Relaxed structures from a DFT study of N on Si's site near the interface of pseudomorphic Si0.75Ge0.25 on Si(001)

They can include metastable forms and reference structures, such as a clean host or a free molecule. Learned potentials proposed many of the starting structures, and made any amorphous part.

A periodic cell (Ge30NSi209, net moment 1 μB), relaxed in r2SCAN:
240
Lattice="12.174 0 0 0 12.174 0 0 0 32.9198" pbc="T T T"
Si 7.946 0.617 0.667
Si 11.583 1.862 0.678
Si 3.056 3.04 0.698
Si 6.705 4.301 0.679
Ge 10.37 5.484 0.71
Si 1.851 6.691 0.702
Si 5.495 7.934 0.693
Ge 9.148 9.143 0.707
Ge 0.651 10.316 0.682
Si 4.301 11.569 0.694
Si 6.125 6.118 2.049
Ge 0.028 0.032 2.077
Si 3.679 1.219 2.065
Ge 7.327 2.452 2.072
Si 10.985 3.637 2.099
Si 2.422 4.854 2.055
Si 9.769 7.316 2.116
Si 1.247 8.486 2.102
Si 4.876 9.745 2.077
Si 8.495 10.992 2.074
Ge 4.264 5.502 3.432
Si 7.927 6.718 3.435
Si 1.88 0.614 3.457
Si 5.484 1.804 3.452
Si 9.176 3.036 3.472
Si 0.617 4.278 3.457
Si 11.596 7.9 3.474
Si 3.057 9.141 3.46
Si 6.689 10.363 3.451
Ge 10.323 11.575 3.492
Si 6.096 0.008 4.835
Si 3.621 7.322 4.838
Si 7.306 8.525 4.788
Si 10.982 9.714 4.828
Si 2.474 10.977 4.821
Si 9.728 1.247 4.891
Ge 1.22 2.435 4.865
Ge 4.878 3.629 4.872
Ge 8.54 4.882 4.852
Si 0.013 6.079 4.856
Si 7.893 0.642 6.223
Si 1.83 6.685 6.225
Ge 5.487 7.888 6.203
Ge 9.142 9.084 6.205
Ge 0.626 10.37 6.224
Si 4.267 11.618 6.2
Si 11.541 1.827 6.269
Si 3.037 3.051 6.282
Si 6.712 4.255 6.262
Si 10.388 5.467 6.253
Si 12.171 0.028 7.646
Si 3.654 1.225 7.622
Si 7.302 2.439 7.623
Si 10.957 3.65 7.641
Si 2.429 4.877 7.625
Si 6.08 6.054 7.626
Si 9.722 7.25 7.622
Si 1.208 8.499 7.586
Ge 4.88 9.785 7.601
Ge 8.535 10.976 7.619
Si 1.828 0.63 8.995
Si 5.473 1.853 8.985
Si 9.122 3.03 9.002
Si 0.611 4.266 9.006
Si 4.259 5.444 8.992
Si 7.902 6.648 8.981
Ge 11.553 7.915 9.008
Ge 3.003 9.143 9.005
Si 6.705 10.352 9.008
Si 10.371 11.575 9.029
Ge 6.106 0.023 10.383
Si 9.72 1.21 10.377
Si 1.241 2.451 10.369
Si 4.857 3.642 10.389
Si 8.477 4.841 10.363
Si 0.015 6.072 10.392
Ge 3.648 7.264 10.414
Ge 7.302 8.498 10.386
Si 10.941 9.759 10.418
Si 2.368 10.984 10.38
Ge 10.309 5.504 11.746
Si 7.936 0.623 11.797
Ge 11.574 1.797 11.758
Si 3.033 3.05 11.769
Si 6.676 4.251 11.764
Si 1.797 6.668 11.801
Si 5.482 7.865 11.805
Si 9.123 9.155 11.789
Si 0.595 10.341 11.777
Ge 4.208 11.576 11.771
Si 7.302 2.446 13.141
Si 1.22 8.519 13.133
Si 3.595 1.235 13.161
Ge 10.932 3.654 13.196
Si 2.428 4.856 13.162
Si 6.071 6.05 13.174
Si 9.678 7.33 13.152
Ge 4.858 9.705 13.189
Si 8.509 10.965 13.165
Si 12.166 12.133 13.174
Si 1.808 0.57 14.533
Ge 5.457 1.824 14.544
Si 0.627 4.249 14.539
Si 7.882 6.693 14.539
Ge 11.534 7.94 14.52
Si 10.333 11.553 14.53
Si 9.065 3.066 14.56
Si 4.238 5.459 14.55
Si 2.998 9.098 14.562
Si 6.705 10.351 14.56
Ge 9.698 1.214 15.932
Ge 1.207 2.41 15.941
Si 8.465 4.88 15.932
Ge 12.163 6.064 15.939
Si 3.627 7.283 15.918
Si 7.28 8.514 15.911
Si 10.921 9.766 15.934
Si 2.405 10.933 15.913
Si 6.06 12.143 15.938
Si 4.835 3.657 15.957
Si 7.856 0.584 17.32
Si 11.538 1.82 17.341
Si 6.645 4.276 17.321
Si 10.291 5.452 17.298
Si 1.832 6.689 17.32
Si 5.45 7.909 17.277
Si 9.096 9.124 17.279
Si 0.582 10.348 17.29
Si 4.222 11.548 17.285
Si 3.041 3.022 17.351
Si 9.689 7.292 18.633
Si 4.838 9.73 18.643
Si 3.615 1.164 18.702
Si 7.263 2.428 18.66
Si 10.92 3.652 18.679
Si 2.41 4.861 18.688
Si 6.011 6.104 18.692
Si 1.188 8.518 18.657
Si 8.494 10.934 18.668
Si 12.155 12.157 18.681
Si 5.443 1.825 20.032
Si 9.097 3.018 20.022
Si 0.583 4.254 20.038
Si 7.871 6.692 20.012
Si 11.514 7.886 19.987
Si 3.019 9.132 20.014
Si 6.656 10.342 20.011
Si 10.332 11.535 20.029
Si 1.785 0.537 20.098
Si 4.175 5.521 20.099
Si 9.724 1.189 21.38
Si 1.197 2.42 21.39
Si 4.831 3.665 21.388
Si 8.48 4.851 21.36
Si 12.132 6.093 21.381
Si 7.248 8.514 21.367
Si 10.931 9.689 21.38
Si 6.057 12.169 21.38
Si 3.516 7.372 21.483
Si 2.372 10.841 21.487
Si 7.897 0.591 22.736
Si 11.582 1.716 22.74
Si 2.989 3.138 22.746
Si 6.668 4.261 22.735
Si 10.316 5.423 22.708
Si 5.431 7.934 22.744
Si 9.087 9.1 22.711
Si 4.227 11.587 22.748
Si 1.574 6.969 22.87
Si 0.575 9.977 22.87
N 0.762 8.368 23.752
Si 3.629 1.276 24.089
Si 7.302 2.433 24.085
Si 10.973 3.594 24.076
Si 2.369 5.028 24.095
Si 6.084 6.106 24.085
Si 9.754 7.28 24.052
Si 4.899 9.78 24.104
Si 8.543 10.944 24.086
Si 0.047 12.01 24.094
Si 11.756 7.972 25.108
Si 1.833 0.597 25.444
Si 5.477 1.837 25.444
Si 9.138 3.038 25.438
Si 0.613 4.255 25.441
Si 4.256 5.504 25.442
Si 7.933 6.7 25.436
Si 10.364 11.567 25.448
Si 6.73 10.361 25.459
Si 3.189 9.19 25.553
Si 0.069 6.18 26.67
Si 11.077 9.699 26.673
Si 6.107 0.015 26.806
Si 9.759 1.224 26.804
Si 1.233 2.434 26.797
Si 4.88 3.67 26.794
Si 8.545 4.877 26.789
Si 3.704 7.317 26.828
Si 7.346 8.524 26.798
Si 2.479 10.991 26.833
Si 10.405 5.544 28.079
Si 1.85 6.714 28.136
Si 9.228 9.113 28.086
Si 0.639 10.354 28.139
Si 7.936 0.617 28.16
Si 11.586 1.842 28.16
Si 3.064 3.05 28.158
Si 6.717 4.27 28.154
Si 5.534 7.92 28.176
Si 4.303 11.587 28.189
Si 0.028 0.007 29.506
Si 3.685 1.242 29.538
Si 7.326 2.446 29.52
Si 10.997 3.705 29.478
Si 2.454 4.887 29.505
Si 6.118 6.087 29.531
Si 9.774 7.312 29.496
Si 1.25 8.535 29.509
Si 4.91 9.744 29.522
Si 8.586 10.946 29.474
Si 1.852 0.615 30.879
Si 5.508 1.844 30.899
Si 9.164 3.077 30.853
Si 0.639 4.28 30.872
Si 4.279 5.49 30.881
Si 7.946 6.707 30.871
Si 11.594 7.919 30.862
Si 3.081 9.132 30.877
Si 6.75 10.35 30.858
Si 10.38 11.581 30.866
Si 6.127 0 32.234
Si 9.771 1.241 32.225
Si 1.238 2.446 32.237
Si 8.528 4.879 32.228
Si 0.042 6.108 32.235
Si 7.309 8.523 32.23
Si 10.978 9.744 32.209
Si 2.496 10.967 32.229
Si 4.879 3.668 32.257
Si 3.672 7.311 32.256

A periodic cell (Ge30NSi209, net moment 1 μB), relaxed in r2SCAN:
240
Lattice="12.174 0 0 0 12.174 0 0 0 32.9198" pbc="T T T"
Si 7.918 0.604 0.663
Si 11.563 1.855 0.676
Si 3.037 3.032 0.694
Si 6.676 4.283 0.665
Ge 10.335 5.479 0.693
Si 1.827 6.685 0.697
Si 5.47 7.926 0.688
Ge 9.12 9.135 0.696
Ge 0.629 10.31 0.679
Si 4.277 11.562 0.694
Si 6.104 6.105 2.038
Ge 0.013 0.027 2.076
Si 3.662 1.214 2.064
Ge 7.309 2.444 2.066
Si 10.964 3.636 2.088
Si 2.406 4.85 2.05
Si 9.748 7.31 2.107
Si 1.23 8.481 2.099
Si 4.859 9.738 2.075
Si 8.474 10.982 2.07
Si 0.6 4.276 3.449
Ge 4.249 5.497 3.429
Si 7.908 6.708 3.427
Si 1.866 0.61 3.457
Si 5.47 1.798 3.451
Si 9.161 3.03 3.466
Si 11.579 7.895 3.468
Si 3.041 9.136 3.458
Si 6.673 10.355 3.45
Ge 10.306 11.568 3.487
Si 6.088 0.004 4.834
Ge 8.532 4.878 4.848
Si 3.613 7.319 4.836
Si 7.295 8.517 4.784
Si 10.972 9.71 4.824
Si 2.466 10.975 4.82
Si 9.72 1.244 4.887
Ge 1.21 2.435 4.861
Ge 4.87 3.627 4.87
Si 0.004 6.077 4.851
Si 7.888 0.64 6.222
Si 1.823 6.683 6.223
Ge 5.48 7.885 6.204
Ge 9.134 9.08 6.202
Ge 0.619 10.367 6.222
Si 4.261 11.615 6.2
Si 11.535 1.825 6.267
Si 3.03 3.05 6.28
Si 6.707 4.253 6.261
Si 10.381 5.465 6.25
Si 12.173 0.028 7.644
Si 3.655 1.226 7.621
Si 7.303 2.439 7.623
Si 10.958 3.65 7.641
Si 2.429 4.878 7.626
Si 6.081 6.054 7.627
Si 9.722 7.249 7.621
Si 1.209 8.499 7.586
Ge 4.882 9.786 7.602
Ge 8.537 10.975 7.617
Si 1.833 0.63 8.995
Si 5.476 1.854 8.986
Si 9.125 3.031 9.003
Si 0.614 4.266 9.007
Si 4.262 5.445 8.994
Si 7.905 6.65 8.982
Ge 11.555 7.915 9.008
Ge 3.006 9.144 9.006
Si 6.709 10.354 9.008
Si 10.374 11.575 9.029
Ge 6.117 0.027 10.386
Si 9.731 1.213 10.378
Si 1.252 2.453 10.371
Si 4.867 3.645 10.392
Si 8.486 4.844 10.365
Si 0.025 6.075 10.393
Ge 3.659 7.268 10.417
Ge 7.314 8.504 10.388
Si 10.952 9.762 10.419
Si 2.378 10.987 10.383
Ge 10.321 5.508 11.748
Si 7.95 0.629 11.801
Ge 11.588 1.799 11.759
Si 3.047 3.052 11.773
Si 6.688 4.255 11.768
Si 1.809 6.672 11.803
Si 5.498 7.871 11.808
Si 9.137 9.162 11.793
Si 0.607 10.344 11.78
Ge 4.221 11.579 11.775
Si 7.321 2.453 13.147
Si 1.239 8.524 13.136
Si 3.616 1.24 13.168
Ge 10.952 3.66 13.197
Si 2.446 4.862 13.165
Si 6.092 6.059 13.177
Si 9.697 7.336 13.155
Ge 4.881 9.712 13.196
Si 8.531 10.974 13.173
Si 0.011 12.137 13.178
Si 1.828 0.575 14.537
Si 0.646 4.256 14.543
Si 7.905 6.702 14.546
Ge 11.554 7.947 14.524
Si 10.356 11.564 14.541
Ge 5.48 1.827 14.553
Si 9.089 3.075 14.565
Si 4.26 5.469 14.55
Si 3.02 9.104 14.565
Si 6.731 10.358 14.569
Ge 9.727 1.23 15.944
Ge 1.229 2.417 15.944
Si 8.501 4.892 15.938
Ge 0.016 6.074 15.945
Si 3.654 7.292 15.924
Si 7.313 8.523 15.923
Si 10.949 9.773 15.941
Si 2.434 10.941 15.918
Si 4.863 3.671 15.956
Si 6.096 12.149 15.953
Si 7.897 0.589 17.341
Si 3.067 3.039 17.343
Si 6.681 4.281 17.316
Si 10.325 5.467 17.314
Si 1.859 6.702 17.326
Si 5.479 7.917 17.283
Si 9.133 9.131 17.296
Si 0.61 10.357 17.296
Si 4.253 11.554 17.292
Si 11.566 1.842 17.358
Si 3.648 1.186 18.69
Si 7.297 2.441 18.667
Si 10.961 3.68 18.708
Si 2.438 4.872 18.691
Si 6.056 6.107 18.685
Si 9.736 7.306 18.659
Si 1.222 8.531 18.668
Si 4.87 9.736 18.654
Si 8.546 10.937 18.696
Si 0.005 12.168 18.684
Si 5.473 1.833 20.031
Si 9.128 3.034 20.033
Si 7.907 6.698 20.018
Si 11.564 7.907 20.022
Si 3.049 9.141 20.028
Si 6.695 10.345 20.021
Si 1.814 0.574 20.073
Si 0.624 4.303 20.078
Si 4.223 5.512 20.077
Si 10.391 11.531 20.073
Si 6.085 0.002 21.379
Si 9.745 1.2 21.387
Si 1.217 2.436 21.39
Si 4.862 3.667 21.389
Si 8.521 4.869 21.377
Si 7.301 8.521 21.378
Si 0.031 6.156 21.456
Si 3.588 7.352 21.456
Si 11.02 9.691 21.455
Si 2.407 10.896 21.456
Si 7.912 0.597 22.738
Si 11.586 1.76 22.74
Si 3.019 3.113 22.742
Si 6.697 4.269 22.738
Si 10.358 5.46 22.73
Si 5.473 7.93 22.734
Si 9.134 9.113 22.732
Si 4.25 11.588 22.734
Si 1.743 6.954 22.924
Si 0.692 10.095 22.922
Si 3.627 1.254 24.089
Si 7.305 2.433 24.088
Si 10.979 3.619 24.088
Si 2.415 4.98 24.097
Si 6.12 6.111 24.09
Si 9.847 7.321 24.08
N 1.218 8.524 24.09
Si 4.76 9.723 24.081
Si 8.487 10.931 24.092
Si 0.016 12.067 24.097
Si 11.816 7.995 25.256
Si 2.787 9.051 25.252
Si 1.808 0.608 25.446
Si 5.47 1.828 25.44
Si 9.138 3.04 25.441
Si 0.623 4.267 25.446
Si 4.279 5.49 25.443
Si 7.981 6.715 25.436
Si 6.627 10.325 25.437
Si 10.328 11.555 25.446
Si 0.042 6.152 26.724
Si 3.584 7.337 26.717
Si 11.021 9.709 26.723
Si 2.389 10.895 26.72
Si 9.736 1.215 26.802
Si 1.216 2.438 26.804
Si 4.871 3.655 26.797
Si 8.533 4.874 26.792
Si 7.305 8.52 26.785
Si 6.07 12.166 26.791
Si 7.902 0.603 28.149
Si 10.373 5.52 28.106
Si 1.832 6.694 28.147
Si 5.439 7.927 28.096
Si 9.167 9.116 28.103
Si 0.604 10.354 28.147
Si 4.229 11.521 28.107
Si 11.563 1.835 28.16
Si 3.047 3.04 28.157
Si 6.698 4.263 28.15
Si 0.004 0.005 29.512
Si 3.64 1.19 29.489
Si 7.298 2.432 29.511
Si 10.966 3.684 29.494
Si 2.437 4.87 29.512
Si 6.052 6.098 29.48
Si 9.736 7.307 29.496
Si 1.22 8.525 29.505
Si 4.868 9.73 29.492
Si 8.545 10.947 29.485
Si 7.888 6.705 30.84
Si 6.704 10.341 30.845
Si 1.828 0.606 30.876
Si 5.466 1.81 30.865
Si 9.13 3.057 30.856
Si 0.614 4.269 30.874
Si 4.255 5.479 30.878
Si 11.563 7.912 30.858
Si 3.053 9.123 30.869
Si 10.351 11.574 30.866
Si 9.745 1.23 32.23
Si 1.219 2.438 32.236
Si 4.853 3.643 32.234
Si 8.485 4.875 32.206
Si 0.016 6.101 32.23
Si 7.275 8.516 32.217
Si 10.954 9.738 32.206
Si 2.474 10.957 32.225
Si 6.095 12.163 32.227
Si 3.648 7.303 32.25

A periodic cell (Ge30NSi209, charge +1), relaxed in r2SCAN:
240
Lattice="12.174 0 0 0 12.174 0 0 0 32.9198" pbc="T T T"
Si 7.897 0.572 0.678
Si 11.548 1.835 0.674
Si 3.02 3.012 0.689
Si 6.654 4.267 0.671
Ge 10.313 5.465 0.693
Si 1.809 6.671 0.698
Si 5.447 7.913 0.697
Ge 9.101 9.119 0.701
Ge 0.611 10.295 0.682
Si 4.259 11.543 0.695
Si 2.392 4.834 2.046
Si 6.087 6.092 2.042
Ge 0.001 0.014 2.079
Si 3.651 1.2 2.063
Ge 7.296 2.428 2.067
Si 10.95 3.621 2.084
Si 9.733 7.296 2.109
Si 1.215 8.468 2.1
Si 4.841 9.725 2.082
Si 8.457 10.959 2.083
Si 0.586 4.265 3.445
Ge 4.232 5.485 3.429
Si 7.893 6.697 3.428
Si 1.855 0.6 3.456
Si 5.457 1.787 3.451
Si 9.148 3.019 3.464
Si 11.565 7.885 3.468
Si 3.024 9.126 3.462
Si 6.656 10.34 3.458
Ge 10.294 11.558 3.489
Ge 8.523 4.869 4.846
Si 12.168 6.069 4.849
Si 3.601 7.31 4.837
Si 7.284 8.505 4.788
Si 10.964 9.702 4.825
Si 2.456 10.967 4.822
Si 6.079 12.17 4.835
Si 9.711 1.237 4.886
Ge 1.201 2.428 4.858
Ge 4.861 3.619 4.87
Si 7.879 0.638 6.22
Si 10.373 5.461 6.247
Si 1.812 6.678 6.223
Ge 5.469 7.878 6.205
Ge 9.125 9.076 6.2
Ge 0.61 10.364 6.221
Si 4.252 11.611 6.2
Si 11.527 1.822 6.264
Si 3.021 3.046 6.278
Si 6.698 4.249 6.259
Si 12.168 0.028 7.642
Si 3.651 1.224 7.619
Si 7.299 2.438 7.62
Si 10.955 3.649 7.637
Si 2.425 4.875 7.624
Si 6.077 6.051 7.627
Si 9.719 7.247 7.619
Si 1.205 8.498 7.584
Ge 4.878 9.784 7.6
Ge 8.534 10.975 7.613
Si 1.829 0.632 8.992
Si 5.472 1.857 8.983
Si 9.122 3.034 8.998
Si 0.611 4.267 9.004
Si 4.258 5.447 8.992
Si 7.902 6.654 8.98
Ge 11.551 7.918 9.005
Ge 3.002 9.147 9.004
Si 6.707 10.36 9.004
Si 10.37 11.58 9.025
Ge 6.118 0.033 10.382
Si 9.73 1.219 10.374
Si 1.254 2.456 10.367
Si 4.868 3.649 10.389
Si 8.488 4.848 10.362
Si 0.028 6.08 10.388
Ge 3.662 7.274 10.412
Ge 7.319 8.514 10.383
Si 10.955 9.769 10.414
Si 2.379 10.992 10.38
Ge 10.323 5.518 11.742
Si 7.95 0.641 11.797
Ge 11.59 1.806 11.753
Si 3.048 3.059 11.769
Si 6.689 4.265 11.763
Si 1.811 6.681 11.798
Si 5.502 7.884 11.799
Si 9.142 9.177 11.79
Si 0.607 10.354 11.777
Ge 4.223 11.589 11.771
Si 7.326 2.466 13.146
Si 9.709 7.352 13.146
Si 1.245 8.537 13.13
Si 3.62 1.249 13.166
Ge 10.961 3.671 13.187
Si 2.451 4.872 13.157
Si 6.104 6.075 13.166
Ge 4.888 9.724 13.188
Si 8.542 10.994 13.171
Si 0.016 12.149 13.176
Si 1.831 0.592 14.536
Si 0.651 4.271 14.535
Si 4.27 5.491 14.53
Si 7.919 6.717 14.536
Ge 11.56 7.967 14.521
Si 10.363 11.59 14.548
Ge 5.484 1.842 14.553
Si 9.101 3.087 14.555
Si 3.026 9.123 14.556
Si 6.739 10.373 14.559
Ge 1.233 2.436 15.941
Si 4.873 3.702 15.937
Si 8.533 4.913 15.922
Ge 0.028 6.093 15.935
Si 3.664 7.309 15.906
Si 7.337 8.544 15.909
Si 10.958 9.794 15.938
Si 2.44 10.957 15.912
Si 6.116 12.159 15.95
Ge 9.744 1.262 15.957
Si 7.912 0.598 17.345
Si 3.073 3.084 17.32
Si 6.712 4.284 17.279
Si 10.346 5.489 17.315
Si 1.871 6.728 17.314
Si 5.493 7.933 17.258
Si 9.146 9.149 17.301
Si 0.615 10.39 17.295
Si 4.259 11.581 17.281
Si 11.58 1.886 17.381
Si 6.122 6.128 18.63
Si 1.222 8.553 18.65
Si 4.915 9.754 18.63
Si 0.017 0.026 18.69
Si 3.678 1.242 18.651
Si 7.315 2.461 18.651
Si 10.994 3.738 18.744
Si 2.43 4.905 18.688
Si 9.767 7.327 18.66
Si 8.581 10.952 18.708
Si 1.846 0.677 20.018
Si 5.491 1.866 20.018
Si 9.144 3.041 20.018
Si 4.28 5.484 20.005
Si 7.932 6.704 20.011
Si 11.58 7.945 20.041
Si 3.039 9.198 19.996
Si 6.714 10.363 20.026
Si 10.424 11.539 20.108
Si 0.642 4.404 20.157
Si 3.87 7.417 21.22
Si 6.13 0.045 21.359
Si 9.768 1.22 21.387
Si 1.223 2.493 21.396
Si 4.859 3.682 21.396
Si 8.506 4.854 21.356
Si 7.358 8.537 21.361
Si 2.497 11.034 21.362
Si 11.096 9.705 21.504
Si 0.037 6.285 21.576
Si 7.944 0.612 22.737
Si 11.605 1.772 22.741
Si 6.691 4.271 22.738
Si 10.311 5.437 22.728
Si 4.3 11.678 22.714
Si 2.98 3.232 22.761
Si 5.511 7.955 22.758
Si 9.175 9.099 22.766
Si 0.893 10.201 22.857
Si 1.076 7.228 23.629
N 1.769 8.886 23.747
Si 3.625 1.336 24.082
Si 7.302 2.433 24.089
Si 10.959 3.608 24.093
Si 2.314 5.126 24.144
Si 6.031 6.077 24.096
Si 9.621 7.205 24.103
Si 4.899 9.825 24.052
Si 8.543 10.944 24.086
Si 0.068 12.088 24.092
Si 2.92 9.173 25.124
Si 11.531 7.627 25.349
Si 1.835 0.63 25.449
Si 5.469 1.843 25.444
Si 6.712 10.355 25.446
Si 10.389 11.507 25.431
Si 9.128 3.009 25.452
Si 0.578 4.222 25.487
Si 4.206 5.498 25.461
Si 7.827 6.652 25.478
Si 3.525 7.381 26.667
Si 11.024 9.605 26.675
Si 2.406 10.905 26.695
Si 9.745 1.166 26.795
Si 1.206 2.41 26.825
Si 4.836 3.655 26.801
Si 8.483 4.824 26.817
Si 7.269 8.51 26.8
Si 6.072 12.173 26.791
Si 12.091 5.977 26.882
Si 1.785 6.689 28.127
Si 5.382 7.934 28.089
Si 9.16 9.076 28.094
Si 0.603 10.3 28.096
Si 4.229 11.516 28.103
Si 7.903 0.584 28.151
Si 11.546 1.799 28.171
Si 3.027 3.031 28.169
Si 6.653 4.237 28.171
Si 10.272 5.414 28.224
Si 3.626 1.175 29.489
Si 7.277 2.403 29.521
Si 2.415 4.871 29.504
Si 6.016 6.096 29.472
Si 9.701 7.282 29.523
Si 1.2 8.506 29.503
Si 4.843 9.725 29.501
Si 8.534 10.913 29.477
Si 12.164 12.123 29.486
Si 10.922 3.602 29.559
Si 6.69 10.32 30.845
Si 1.807 0.575 30.862
Si 5.448 1.785 30.872
Si 9.089 3.004 30.902
Si 0.596 4.25 30.875
Si 4.23 5.468 30.88
Si 7.847 6.694 30.852
Si 11.543 7.892 30.861
Si 3.029 9.108 30.871
Si 10.339 11.542 30.859
Si 9.724 1.182 32.25
Si 1.204 2.413 32.226
Si 4.835 3.627 32.232
Si 8.458 4.858 32.212
Si 12.171 6.082 32.232
Si 7.249 8.502 32.23
Si 10.936 9.716 32.211
Si 2.454 10.94 32.227
Si 6.08 12.139 32.231
Si 3.628 7.29 32.253
